DFT results

KHgInBr6 (space group P312) by r²SCAN -> lowest optical phonon at the zone centre (negative if imaginary) 27.78 cm⁻¹, mean electronic relative permittivity 3.388, long-wavelength refractive index (mean over directions) 1.841
S2 Zr1 (space group R-3m), under biaxial strain of +0.5% in the (0001) plane by rVV10 -> lowest optical phonon at the zone centre (negative if imaginary) 20.09 cm⁻¹
Ga1 Pt2 Sb1 Zr2 (space group I-42d) by PET-MAD-S 1.6 (machine-learned potential) -> lowest optical phonon at the zone centre (negative if imaginary) 91.95 cm⁻¹
Pt4 Ta3 (space group I4/mmm) by PBEsol -> lowest optical phonon at the zone centre (negative if imaginary) 71.61 cm⁻¹